First-principles data

H-covered 4H-SiC(0001) with bilayer steps, apart from the reacting sites, reaction C2H2(g) → C2H2* (addition to dangling bonds; one C atom bonds to the bare site) at a bare C atom at a step's edge, H on an adjacent C, 2.62 nm² surface cell by r2SCAN+rVV10 → d(C–C) at the TS (bond formed) 2.26 angstrom, lower bound on the TS imaginary frequency 377 1/cm